Calculated properties

AlGeO3 (P-31m) was studied in LAK, where its electron effective mass equals 0.44 m_0.

Within PBEsol, hexagonal Hf₃N(112̄0) surface (P6₃22) (t_film = 5.5 Å) is found to have a work function Φ of 3.45 eV.

Within MS0, tetragonal SnCr₂Te₄ (I4₁/amd) (remark: doubtful: the moment doesn't fit the electron count, so bands are partly filled on this k-mesh) is found to have a largest local spin magnetic moment μ_spin of 3.300 μ_B.

Within r2SCAN+SOC, orthorhombic Sc₆PtCu₅ (Cmmm) (remark: doubtful: it includes the strain energy of another functional's geometry) is found to have a ΔH_f of -0.48 eV atom⁻¹.

Within r2SCAN-L, orthorhombic GeS (Amm2) is found to have a density of states within about 0.4 eV of the Fermi energy of 0.065 states/eV per atom.

Within r2SCAN, Ga_Cu in hexagonal Cu₃Sn (P6₃/mmc) (1 out of 18) is found to have a density of states within about 0.4 eV of the Fermi energy of 0.237 states/eV per atom.

half-Heusler LiZnAs(110) surface (t_film = 16.6 Å) was studied in PBEsol+U, where its IP equals 4.17 eV.

Within r2SCAN, neutral V_Te (next to 1 Hf and 2 Ti) in a sheet of Hf₂TiSe₂Te₄ (supercell of 27 atoms) is found to have a work function Φ of 4.77 eV.

Within r2SCAN, cubic EuHg(110) surface (Pm3̄m) (t_film = 5.4 Å) is found to have a spin polarization near E_F of 22.93 % and a largest local spin magnetic moment μ_spin of 7.035 μ_B.

trigonal Cu₂Ag₇ (P3̄1m) was studied in LDA, where its density of states within about 0.4 eV of the Fermi energy equals 0.262 states/eV per atom.

monoclinic SrHf₁₄Si₉ (Cm) (near configuration) was studied in HISS (remark: doubtful: it includes the strain energy of another functional's geometry), where its binding energy E_b of the defect pair (negative for attraction) equals -0.531 eV.

PbSi8C (Cm) was studied in HSE06, where its density of states within about 0.4 eV of the Fermi energy equals 0.143 states/eV per atom.

Within r2SCAN+D3(BJ), a sheet of SnPtS2Se2 (Cm) (4 layers) (remark: doubtful) is found to have an electron affinity (EA) of 4.67 eV.

Within r2SCAN+SOC, monoclinic La₄RhPtTe₂ (P2/m) is found to have a density of states within about 0.4 eV of the Fermi energy of 0.588 states/eV per atom.

Within r2SCAN, rhombohedral PtPdSi₄(112̄0) surface (R3̄m) (t_film = 8.2 Å) is found to have a density of states within about 0.2 eV of the Fermi energy of 0.209 states/eV per atom.

Within PBEsol, tetragonal Hf₄TiMoSi₄ (P4/m) is found to have a density of states within about 0.4 eV of the Fermi energy of 0.518 states/eV per atom and a mixing enthalpy with respect to P4/m Hf₅MoSi₄ and P4/m Ti₅MoSi₄ of -12.77 meV per atom.